Calculated properties

crystal, symmetry, method, formation energy [eV per atom]
Cu3HfTe3I, R3m, r²SCAN+rVV10, -0.42
Co(ClO2)(ClO4)Cl, P-1, r²SCAN+U, -0.27
Rb2PdAu2(CN)4, C2/c, r²SCANh, 0.01
Zn9Cu6Pt3P2, No. 38, DFT (r2SCAN), -0.24